Calculated properties

HfI4 adsorbed on Si(111), with one H on each top Si atom, coverage 0.87 per nm², intact | r2SCAN+rVV10 (remark: not checked against measurements) | ΔE_ads (negative means binding): -0.41 eV
H₂ on the Si-terminated (110) surface of Mo₃Si precovered with 8.9 Cl/nm², surface cell area 1.35 nm² | rev-vdW-DF2 (remark: this method missed its lab check on clean surfaces) | binding energy to the surface (negative if bound): -0.05 eV
SiH₃Cl adsorbed on Si-terminated IrSi(011) (b < a < c) precovered with 8.9 Cl nm⁻², surface cell area 1.57 nm² | optB88-vdW//rev-vdW-DF2 (remark: the same calculation in rev-vdW-DF2 missed its lab check on clean surfaces) | binding energy to the surface (negative if bound): -0.34 eV
Mo(CH2CHCH2)Cp(CO)2 adsorbed on Mo(110) precovered with 9.1 O per nm², surface cell area 1.75 nm² | optB88-vdW//rev-vdW-DF2 (remark: the same calculation in rev-vdW-DF2 missed its lab check on clean surfaces) | binding energy to the surface (negative if bound): -3.00 eV
RuCp2 adsorbed on Ru(0001) precovered with 10.1 O per nm², 1.59 nm² cell | RPBE//rev-vdW-DF2 (remark: the same calculation in rev-vdW-DF2 missed its lab check on clean surfaces) | binding energy to the surface (negative if bound): 0.45 eV | ΔΔE_ads vs. clean surface (positive = weaker binding): -0.08 eV
octafluorocyclobutane adsorbed on a free monolayer of WS2, coverage 0.72 per nm², intact | ωB97M-V//r2SCAN+rVV10 (remark: not checked against measurements) | ΔE_ads (negative means binding): -0.38 eV
AlH₃(N(CH₃)₃) on F-precovered Rh(111), 9.9 F per nm², surface cell area 1.01 nm² | rev-vdW-DF2 (remark: this method missed its lab check on clean surfaces; an adsorbed state may be short-lived; it may split as it lands) | binding energy to the surface (negative if bound): -3.58 eV | ΔΔE_ads vs. clean surface (positive = weaker binding): 0.44 eV
Ni(Me-amd)2 adsorbed on Ni/Si-terminated NiSi(111) precovered with 3.9 CH3 per nm², 1.54 nm² cell, Me-amd: N,N'-dimethylacetamidinate | optB88-vdW//rev-vdW-DF2 (remark: the same calculation in rev-vdW-DF2 missed its lab check on clean surfaces; the layer rearranges into a higher form than its reference, and a lower one may exist) | binding energy to the surface (negative if bound): -3.40 eV | ΔΔE_ads vs. clean surface (positive = weaker binding): 1.57 eV
NF3 adsorbed on bare GaAs(110), coverage 0.74 per nm², intact | RPBE-D3//r2SCAN+rVV10 (remark: the same calculation in r2SCAN+rVV10 missed its lab check; at best metastable, as a reacted form is lower in r2SCAN+rVV10) | ΔE_ads (negative means binding): -0.06 eV
HF adsorbed on Al/Cu-terminated η2-CuAl(001) (axes b < c < a) | rev-vdW-DF2 (remark: this method missed its lab check) | binding energy to the surface (negative if bound): -0.42 eV
atomic I adsorbed on Ir(111) precovered with 2.9 PF3 per nm², 1.03 nm² cell | r2SCAN+rVV10//rev-vdW-DF2 (remark: the same calculation in rev-vdW-DF2 missed its lab check on clean surfaces) | binding energy to the surface (negative if bound): -3.27 eV | ΔΔE_ads vs. clean surface (positive = weaker binding): 0.08 eV
AlH3(N(CH3)3) adsorbed on Al-terminated γ-TiAl(110) precovered with 6.6 I per nm², 1.37 nm² cell | RPBE//rev-vdW-DF2 (remark: the same calculation in rev-vdW-DF2 missed its lab check on clean surfaces; the layer rearranges into a higher form than its reference, and a lower one may exist; it may split as it lands; may include a further rebuilding of the surface) | binding energy to the surface (negative if bound): 0.49 eV
Al(N(CH₃)₂)Cl₂ adsorbed on Al-terminated Ni₂Al₃(101̄1) | rev-vdW-DF2 (remark: this method missed its lab check) | binding energy to the surface (negative if bound): -2.89 eV | formation energy w.r.t. Al(s) + CH₄(g) + NH₃(g) + HCl(g) + H₂(g): -3.43 eV
atomic F adsorbed on Ru/Si-terminated CsCl-type RuSi(110) precovered with 4.1 F per nm², surface cell area 0.97 nm² | optB88-vdW//rev-vdW-DF2 (remark: the same calculation in rev-vdW-DF2 missed its lab check on clean surfaces) | binding energy to the surface (negative if bound): -4.58 eV | ΔΔE_ads vs. clean surface (positive = weaker binding): 0.22 eV
CH3 adsorbed on Al-terminated RuAl(100) precovered with 2.5 Me-amd per nm², 1.61 nm² cell, Me-amd: N,N'-dimethylacetamidinate | optB88-vdW//rev-vdW-DF2 (remark: the same calculation in rev-vdW-DF2 missed its lab check on clean surfaces) | binding energy to the surface (negative if bound): -2.45 eV
Zr(NMe2)4 adsorbed on β-Si3N4(0001) with 6.0 OH and 6.0 NH per nm², non-dissociative adsorption, θ = 0.67 nm⁻² | r2SCAN+rVV10 (remark: not checked against measurements; the surface is metastable, as it has a lower form; at best metastable, as a reacted form is lower in r2SCAN+rVV10) | ΔE_ads (negative means binding): -1.08 eV
MeOH adsorbed on 4H-SiC(000-1), with one H on each top C atom, coverage 1.02 per nm², intact | HSE06-D3//r2SCAN+rVV10 (remark: not checked against measurements) | ΔE_ads (negative means binding): -0.27 eV
Ni(Me-amd)2 adsorbed on Al/Ni-terminated NiAl(110) precovered with 11.0 H per nm², 1.64 nm² cell, Me-amd: N,N'-dimethylacetamidinate | optB88-vdW//rev-vdW-DF2 (remark: the same calculation in rev-vdW-DF2 missed its lab check on clean surfaces) | binding energy to the surface (negative if bound): -3.58 eV | ΔΔE_ads vs. clean surface (positive = weaker binding): -0.08 eV
CoCp(CO)2 adsorbed on hydroxylated wurtzite ZnO(0001), with 5.6 bridging OH per nm², non-dissociative adsorption, θ = 0.92 nm⁻² | HSE06-D3//r2SCAN+rVV10 (remark: not checked against measurements; the slab has an unscreened polarization field; a bond of the surface opens) | ΔE_ads (negative means binding): -1.92 eV
SiHCl₃ adsorbed on chlorinated rutile TiO₂(110) with 2.6 terminal and 2.6 bridging Cl per nm², non-dissociative adsorption, θ = 0.87 nm⁻² | HSE06-D3//r2SCAN+rVV10 (remark: not checked against measurements; depends on the slab's thickness) | ΔE_ads (negative means binding): -0.87 eV
Al(NMe2)3 adsorbed on bare monoclinic ZrO2(-111), non-dissociative adsorption, θ = 0.75 nm⁻² | RPBE-D3//r2SCAN+rVV10 (remark: not checked against measurements; counts from the monomer, though the vapour can be largely dimers) | ΔE_ads (negative means binding): -3.47 eV
TaCl5 adsorbed on chlorinated monoclinic HfO2(-111), with 2.3 terminal Cl and 6.9 bridging Cl per nm², coverage 0.76 per nm², intact | RPBE-D3//r2SCAN+rVV10 (remark: not checked against measurements) | ΔE_ads (negative means binding): -0.53 eV
Mo(CO)6 adsorbed on bare GaN(10-10), coverage 1.01 per nm², intact | ωB97M-V//r2SCAN+rVV10 (remark: not checked against measurements) | ΔE_ads (negative means binding): -2.15 eV
CoH(PF₃)₄_ad on the CoSi(100) facet terminated by both Co and Si in the presence of 20.5 preadsorbed cobalt atoms per nm², surface cell area 1.56 nm² | optB88-vdW//rev-vdW-DF2 (remark: the same calculation in rev-vdW-DF2 missed its lab check on clean surfaces; it may split as it lands) | binding energy to the surface (negative if bound): -1.04 eV